Relaxed structures from a DFT study of N on Si's site at the Si core of the 30° Shockley partial in SiC (F-43m)

They can include metastable forms and reference structures, such as a clean host or a free molecule. Learned potentials proposed many of the starting structures, and made any amorphous part.

The defect in the dipole's cell (C288NSi287, net moment 1 μB), relaxed in r2SCAN:
576
Lattice="16.4965 -15.1155 0.7512 15.6266 15.1155 -0.6638 0 0 12.3218" pbc="T T T"
C 9.606 7.235 -0.269
Si 20.341 5.34 -0.168
C 20.322 7.219 -0.175
Si 22.095 7.845 -0.238
Si 11.399 7.867 -0.192
C 11.413 9.77 -0.177
Si 13.272 2.828 -0.086
Si 18.616 2.827 -0.07
C 13.221 4.715 -0.139
C 18.572 4.711 -0.12
Si 15.003 5.339 -0.118
C 14.985 7.227 -0.132
Si 16.766 7.85 -0.129
C 16.769 9.737 -0.107
Si 13.213 10.382 -0.114
Si 18.548 10.359 -0.127
C 18.568 12.245 -0.076
C 13.256 12.274 -0.051
Si 11.667 0.3 0.044
Si 16.932 0.31 0.043
C 16.852 2.196 -0.046
Si 15.058 12.902 -0.028
C 9.974 -0.364 0.115
C 15.171 -0.32 0.057
Si 9.987 -2.255 0.227
Si 20.617 -2.198 0.196
C 22.516 -5.336 0.327
C 6.464 -5.404 0.446
Si 8.253 -4.823 0.36
Si 24.31 -4.68 0.398
C 8.273 -3.001 0.356
C 24.315 -2.763 0.352
Si 4.705 -2.239 0.543
Si 26.138 -2.159 0.65
C 4.735 -0.341 0.655
Si 3.047 0.317 0.738
C 31.662 -0.317 0.827
C 26.288 -0.279 0.947
Si 29.9 0.323 0.873
C 3.239 2.209 0.91
Si 5.06 2.819 0.973
Si 26.521 2.893 1.123
C 5.099 4.713 1.058
C 24.755 2.318 1.236
C 26.545 4.761 1.159
Si 6.904 5.32 1.192
Si 8.706 7.876 1.246
C 7.369 -0.506 1.257
C 8.786 2.145 1.318
C 10.524 4.705 1.332
Si 23.009 5.34 1.256
C 22.993 7.221 1.273
Si 10.565 2.812 1.387
Si 21.275 2.834 1.407
C 15.903 4.712 1.431
C 21.24 4.715 1.359
Si 12.311 5.341 1.383
Si 17.678 5.338 1.419
C 12.3 7.236 1.364
C 17.657 7.222 1.407
Si 19.433 7.845 1.375
Si 14.089 7.858 1.404
C 14.1 9.749 1.427
C 19.43 9.726 1.394
Si 15.888 10.372 1.442
C 23.07 -0.319 1.531
C 14.18 2.197 1.479
C 19.515 2.2 1.477
Si 15.951 2.825 1.482
C 15.928 12.263 1.5
Si 17.717 12.894 1.49
C 12.523 -0.325 1.623
C 17.83 -0.321 1.604
Si 9 0.268 1.571
Si 14.279 0.31 1.591
Si 19.581 0.315 1.582
Si 24.715 0.509 1.601
C 14.398 -12.9 1.68
Si 16.184 -12.272 1.663
C 16.231 -10.382 1.725
Si 18.018 -9.756 1.74
Si 16.216 -4.721 1.741
C 16.167 -2.836 1.695
Si 12.607 -2.211 1.708
Si 17.935 -2.206 1.695
Si 12.69 -9.738 1.771
C 12.69 -7.859 1.791
C 18.031 -7.865 1.765
Si 14.464 -7.232 1.762
Si 19.818 -7.24 1.803
C 14.443 -5.349 1.752
C 19.807 -5.35 1.787
Si 10.886 -4.74 1.812
Si 21.593 -4.715 1.838
C 10.853 -2.857 1.779
C 21.548 -2.829 1.779
Si 7.358 -2.309 1.837
Si 23.324 -2.164 1.803
C 23.415 -7.886 1.924
Si 9.138 -7.262 1.884
C 9.124 -5.391 1.901
C 25.216 -5.328 1.972
Si 5.577 -4.772 2.001
C 5.59 -2.899 2.031
Si 27.019 -4.717 2.111
Si 5.798 0.271 2.111
C 27.058 -2.825 2.183
Si 28.877 -2.21 2.255
C 2.182 -0.326 2.268
Si 0.432 0.316 2.314
C 29.022 -0.317 2.403
Si 27.29 0.328 2.495
C 5.99 2.152 2.503
C 27.379 2.228 2.632
Si 25.664 5.382 2.72
Si 7.817 2.745 2.781
Si 23.894 2.934 2.81
C 7.814 4.665 2.769
C 23.884 4.785 2.8
Si 9.606 5.324 2.845
C 9.606 7.232 2.813
Si 22.101 7.847 2.837
C 13.217 4.712 2.942
Si 20.348 5.341 2.91
C 14.985 7.228 2.948
C 20.327 7.222 2.902
Si 11.4 7.862 2.893
C 11.416 9.76 2.913
C 11.482 2.186 2.971
C 16.857 2.198 3.035
C 22.166 2.218 2.951
Si 13.265 2.823 2.997
Si 18.622 2.829 3.011
C 18.577 4.713 2.959
Si 15.001 5.339 2.962
Si 16.768 7.852 2.951
C 16.775 9.741 2.972
Si 13.212 10.377 2.972
Si 18.557 10.364 2.951
C 13.255 12.27 3.04
C 18.598 12.257 3.001
C 15.19 -0.319 3.14
C 20.484 -0.313 3.146
Si 11.584 0.303 3.137
Si 16.943 0.312 3.128
Si 22.222 0.327 3.077
Si 15.054 12.9 3.057
C 17.059 -12.904 3.192
Si 13.529 -12.263 3.241
Si 18.857 -12.276 3.207
C 13.509 -2.84 3.248
Si 15.27 -2.205 3.223
C 9.789 -0.345 3.216
C 13.569 -10.375 3.294
C 18.906 -10.384 3.28
Si 20.703 -9.763 3.339
Si 15.348 -9.748 3.275
C 15.354 -7.86 3.298
Si 11.802 -7.237 3.344
Si 17.135 -7.234 3.301
C 11.785 -5.359 3.338
C 17.118 -5.347 3.29
Si 13.551 -4.723 3.293
Si 18.9 -4.72 3.31
C 18.851 -2.833 3.259
Si 9.943 -2.222 3.312
Si 20.626 -2.197 3.28
C 10.033 -7.87 3.401
C 20.721 -7.866 3.357
Si 22.516 -7.238 3.436
C 22.52 -5.33 3.406
Si 8.219 -4.744 3.445
C 8.179 -2.824 3.447
C 24.328 -2.748 3.424
C 6.459 -5.389 3.523
Si 24.315 -4.675 3.475
Si 4.767 -2.247 3.617
Si 26.176 -2.18 3.731
C 4.946 -0.353 3.709
Si 3.146 0.302 3.799
C 31.652 -0.32 3.921
C 26.423 -0.313 4.047
Si 29.904 0.322 3.975
Si 24.776 0.524 3.967
C 3.263 2.197 3.981
Si 5.075 2.809 4.045
C 5.106 4.709 4.131
Si 26.541 2.904 4.209
C 26.555 4.772 4.24
C 24.787 2.342 4.332
Si 6.907 5.32 4.268
Si 8.707 7.879 4.326
C 8.751 2.127 4.418
C 10.517 4.696 4.415
C 21.239 4.725 4.446
Si 22.999 5.38 4.363
C 12.299 7.229 4.447
C 22.987 7.246 4.366
Si 10.551 2.798 4.475
Si 21.274 2.842 4.495
C 15.904 4.713 4.51
Si 12.309 5.335 4.466
Si 17.679 5.338 4.499
C 17.658 7.222 4.486
Si 19.434 7.844 4.455
Si 14.09 7.854 4.485
C 14.103 9.745 4.508
C 19.428 9.724 4.477
Si 15.891 10.37 4.522
C 23.208 -0.269 4.635
C 14.182 2.198 4.557
C 19.518 2.204 4.56
Si 15.953 2.827 4.561
C 15.933 12.26 4.577
Si 17.722 12.894 4.562
Si 16.183 -12.269 4.743
C 12.531 -0.326 4.671
C 17.847 -0.316 4.688
Si 14.282 0.311 4.653
Si 19.605 0.319 4.671
C 14.397 -12.899 4.761
C 16.231 -10.379 4.805
Si 18.018 -9.75 4.82
C 18.033 -7.86 4.845
Si 14.467 -7.228 4.844
C 14.446 -5.345 4.835
Si 16.22 -4.717 4.823
C 10.855 -2.858 4.834
C 16.172 -2.832 4.778
Si 12.608 -2.211 4.775
Si 17.942 -2.201 4.778
Si 8.928 0.261 4.822
Si 12.697 -9.732 4.852
C 12.694 -7.853 4.874
Si 9.138 -7.253 4.949
Si 19.822 -7.233 4.884
C 9.126 -5.387 4.949
C 19.815 -5.34 4.867
Si 10.888 -4.739 4.879
Si 21.604 -4.702 4.918
C 21.575 -2.808 4.857
Si 23.365 -2.138 4.891
C 23.416 -7.884 5.002
C 25.216 -5.323 5.054
Si 5.575 -4.778 5.092
C 5.577 -2.909 5.143
Si 7.336 -2.301 5.097
Si 27.02 -4.718 5.2
C 27.058 -2.823 5.283
Si 28.875 -2.203 5.347
C 2.204 -0.325 5.314
Si 0.455 0.316 5.372
Si 5.72 0.289 5.363
C 29.006 -0.309 5.512
Si 27.25 0.348 5.606
C 5.957 2.177 5.601
C 7.34 -0.493 5.678
C 27.386 2.238 5.718
Si 25.662 5.39 5.8
Si 7.798 2.76 5.872
Si 23.907 2.897 5.89
C 7.808 4.674 5.85
C 23.89 4.77 5.883
Si 9.604 5.327 5.926
C 9.606 7.235 5.893
Si 22.095 7.852 5.925
C 11.499 2.188 6.049
C 22.171 2.229 6.032
C 13.222 4.715 6.023
C 18.574 4.714 6.04
Si 15.003 5.34 6.042
Si 20.343 5.343 5.994
C 14.985 7.227 6.029
C 20.324 7.222 5.985
Si 11.401 7.863 5.976
Si 16.767 7.851 6.031
C 11.418 9.761 5.997
Si 18.549 10.359 6.033
C 16.855 2.199 6.115
Si 13.272 2.829 6.075
Si 18.62 2.83 6.092
C 16.77 9.737 6.054
Si 13.216 10.376 6.052
C 18.568 12.245 6.084
C 13.265 12.266 6.119
Si 15.067 12.899 6.137
C 15.176 -0.317 6.219
C 20.538 -0.301 6.22
Si 11.666 0.302 6.205
Si 16.939 0.313 6.206
Si 22.302 0.354 6.162
C 17.07 -12.903 6.264
Si 13.536 -12.261 6.324
Si 18.865 -12.275 6.28
C 13.5 -2.834 6.328
C 18.863 -2.826 6.338
Si 15.265 -2.202 6.303
C 9.973 -0.363 6.276
C 13.574 -10.372 6.376
C 18.911 -10.383 6.355
Si 20.706 -9.765 6.415
Si 15.352 -9.746 6.356
C 15.359 -7.858 6.379
C 20.724 -7.866 6.436
Si 11.8 -7.229 6.424
Si 17.139 -7.231 6.382
C 11.777 -5.35 6.419
C 17.124 -5.343 6.371
Si 13.548 -4.718 6.374
Si 18.906 -4.714 6.39
Si 9.987 -2.253 6.388
Si 20.642 -2.185 6.358
C 10.026 -7.853 6.482
Si 22.517 -7.237 6.516
C 22.521 -5.327 6.487
Si 8.253 -4.819 6.521
C 8.273 -2.998 6.517
C 24.321 -2.745 6.512
C 6.465 -5.399 6.607
Si 24.314 -4.67 6.558
Si 4.706 -2.239 6.703
Si 26.149 -2.155 6.817
C 4.736 -0.341 6.815
Si 3.049 0.317 6.899
C 31.693 -0.321 6.994
Si 29.945 0.322 7.04
C 26.312 -0.261 7.136
C 3.239 2.21 7.07
Si 5.06 2.821 7.133
C 5.1 4.714 7.219
Si 26.541 2.905 7.282
C 26.553 4.772 7.316
C 7.368 -0.505 7.417
C 24.768 2.339 7.412
Si 6.905 5.322 7.352
Si 22.999 5.38 7.438
C 22.987 7.247 7.45
Si 8.707 7.881 7.407
C 8.785 2.146 7.479
Si 10.565 2.812 7.549
C 10.524 4.705 7.493
C 21.239 4.726 7.527
Si 12.312 5.34 7.546
C 12.302 7.233 7.529
Si 19.433 7.847 7.537
C 14.18 2.198 7.639
C 19.519 2.206 7.637
Si 15.951 2.827 7.642
Si 21.275 2.844 7.576
C 15.903 4.713 7.591
Si 17.678 5.339 7.58
C 17.658 7.223 7.567
Si 14.091 7.856 7.567
C 14.103 9.746 7.591
C 19.431 9.728 7.555
Si 15.891 10.37 7.605
C 23.173 -0.271 7.749
Si 9 0.269 7.731
Si 19.613 0.321 7.737
C 15.932 12.261 7.665
Si 17.72 12.893 7.653
C 14.421 -12.898 7.835
Si 16.198 -12.269 7.82
C 12.523 -0.324 7.783
C 17.851 -0.315 7.757
Si 14.279 0.312 7.75
C 16.239 -10.378 7.885
Si 18.024 -9.751 7.9
Si 12.699 -9.731 7.93
C 18.036 -7.86 7.925
Si 14.468 -7.227 7.923
C 14.447 -5.344 7.912
C 19.815 -5.34 7.948
Si 16.221 -4.716 7.902
C 10.854 -2.853 7.94
C 16.174 -2.831 7.854
C 21.568 -2.809 7.941
Si 12.608 -2.209 7.868
Si 17.945 -2.2 7.855
Si 24.802 0.569 7.876
C 12.694 -7.852 7.951
Si 9.138 -7.25 8.049
Si 19.823 -7.233 7.964
Si 10.888 -4.735 7.973
Si 21.602 -4.702 7.999
Si 7.359 -2.307 7.998
Si 23.35 -2.141 7.981
C 23.416 -7.882 8.084
C 9.125 -5.383 8.064
C 25.217 -5.32 8.134
Si 5.577 -4.77 8.164
C 5.59 -2.897 8.193
Si 27.018 -4.705 8.278
Si 5.798 0.272 8.272
C 27.051 -2.803 8.358
Si 28.88 -2.211 8.419
C 2.191 -0.327 8.433
Si 0.444 0.316 8.481
C 29.06 -0.322 8.56
Si 27.36 0.359 8.642
C 5.99 2.153 8.664
C 27.433 2.245 8.769
Si 7.817 2.746 8.942
C 7.814 4.666 8.929
Si 25.669 5.384 8.879
Si 23.891 2.947 8.955
C 23.889 4.79 8.968
Si 9.606 5.325 9.005
C 9.607 7.235 8.973
Si 22.097 7.857 9.008
C 11.482 2.186 9.132
C 22.17 2.232 9.118
C 13.218 4.711 9.104
C 18.574 4.714 9.12
Si 15.002 5.338 9.124
Si 20.343 5.345 9.075
C 14.986 7.227 9.11
C 20.324 7.226 9.066
Si 11.4 7.865 9.054
Si 16.768 7.852 9.112
C 16.776 9.741 9.134
C 11.415 9.766 9.073
Si 13.213 10.379 9.133
Si 18.558 10.365 9.114
C 16.855 2.198 9.193
Si 13.265 2.822 9.157
Si 18.619 2.83 9.17
C 13.254 12.27 9.203
C 18.6 12.256 9.164
Si 15.054 12.9 9.22
C 15.19 -0.319 9.295
C 20.498 -0.302 9.299
Si 11.583 0.303 9.297
Si 16.945 0.312 9.28
Si 22.263 0.342 9.275
C 17.064 -12.903 9.355
Si 13.562 -12.251 9.392
Si 18.86 -12.275 9.369
C 18.908 -10.383 9.442
Si 15.357 -9.742 9.434
C 13.51 -2.839 9.407
C 18.855 -2.829 9.419
Si 15.271 -2.204 9.381
Si 20.633 -2.186 9.443
C 9.789 -0.344 9.377
C 13.581 -10.366 9.452
Si 20.704 -9.762 9.499
C 15.359 -7.856 9.459
C 20.722 -7.865 9.518
Si 11.804 -7.235 9.504
Si 17.139 -7.231 9.462
C 11.786 -5.358 9.498
C 17.121 -5.344 9.451
Si 13.552 -4.722 9.453
Si 18.903 -4.716 9.471
Si 9.943 -2.221 9.473
C 10.035 -7.869 9.562
Si 22.516 -7.236 9.596
C 22.519 -5.328 9.567
Si 8.218 -4.741 9.609
Si 24.313 -4.67 9.638
C 8.179 -2.822 9.61
C 24.312 -2.744 9.588
C 6.457 -5.383 9.69
N 25.073 0.705 9.715
Si 4.768 -2.247 9.78
Si 26.116 -2.112 9.877
C 4.948 -0.352 9.872
Si 3.147 0.302 9.963
C 31.653 -0.32 10.086
C 26.276 -0.152 10.114
Si 29.906 0.326 10.137
C 3.263 2.197 10.145
Si 5.075 2.809 10.207
C 24.877 2.131 10.319
Si 26.577 2.888 10.33
C 5.106 4.708 10.292
C 26.555 4.757 10.391
Si 6.907 5.32 10.429
Si 22.998 5.367 10.523
C 22.986 7.238 10.529
Si 8.707 7.88 10.486
C 8.751 2.127 10.579
Si 10.552 2.798 10.636
C 10.517 4.696 10.575
C 21.234 4.723 10.608
Si 12.309 5.335 10.626
C 12.299 7.23 10.607
C 17.656 7.221 10.648
Si 19.432 7.845 10.619
Si 14.09 7.854 10.646
C 19.428 9.724 10.64
C 14.181 2.196 10.717
C 19.509 2.203 10.718
Si 15.952 2.825 10.721
Si 21.265 2.84 10.655
C 15.903 4.711 10.672
Si 17.677 5.338 10.66
C 14.103 9.745 10.669
Si 15.891 10.37 10.683
C 15.932 12.26 10.738
Si 17.721 12.894 10.724
C 22.999 -0.351 10.83
C 12.531 -0.328 10.831
C 17.832 -0.319 10.84
Si 14.282 0.31 10.811
Si 19.586 0.316 10.819
C 14.402 -12.896 10.924
Si 16.187 -12.268 10.907
C 16.168 -2.835 10.937
Si 12.608 -2.213 10.935
Si 17.937 -2.204 10.936
C 16.233 -10.378 10.967
Si 18.019 -9.751 10.981
Si 12.7 -9.737 11.01
C 12.692 -7.858 11.033
C 18.031 -7.862 11.006
Si 14.466 -7.231 11.004
Si 19.819 -7.237 11.045
C 14.444 -5.347 10.995
C 19.809 -5.347 11.029
Si 10.887 -4.741 11.04
Si 16.218 -4.719 10.983
C 10.854 -2.861 10.995
C 21.556 -2.826 11.023
Si 8.928 0.261 10.984
Si 9.137 -7.26 11.111
C 9.125 -5.391 11.11
Si 21.596 -4.712 11.081
Si 23.353 -2.143 11.063
C 23.416 -7.884 11.163
C 25.214 -5.321 11.212
Si 5.573 -4.776 11.257
Si 27.011 -4.695 11.346
C 5.577 -2.907 11.306
Si 7.336 -2.301 11.26
C 27.038 -2.78 11.416
Si 28.858 -2.193 11.496
C 2.2 -0.324 11.478
Si 0.448 0.316 11.536
Si 5.721 0.288 11.526
C 28.946 -0.298 11.641
Si 27.172 0.378 11.73
C 7.34 -0.494 11.84
C 5.957 2.176 11.763
C 27.374 2.251 11.878
Si 7.798 2.76 12.033
Si 23.92 2.765 11.985
C 7.808 4.674 12.011
C 23.907 4.687 11.997
Si 25.661 5.361 11.952
Si 9.604 5.327 12.086
C 11.499 2.187 12.21
C 22.152 2.197 12.182
Si 22.202 0.319 12.322
C 17.066 -12.904 12.43
Si 18.862 -12.276 12.444
C 20.455 -0.318 12.385
Si 13.529 -12.261 12.486
C 13.569 -10.374 12.536
C 18.908 -10.385 12.517
Si 15.348 -9.748 12.517
C 15.355 -7.862 12.54
Si 17.135 -7.236 12.543
C 17.117 -5.35 12.532
Si 13.544 -4.723 12.535
C 13.497 -2.838 12.489
C 18.845 -2.838 12.5
Si 15.262 -2.206 12.463
Si 20.705 -9.768 12.576
C 10.022 -7.874 12.639
C 20.721 -7.87 12.597
Si 11.796 -7.24 12.584
C 11.774 -5.358 12.579
Si 18.897 -4.723 12.551
Si 22.515 -7.242 12.677
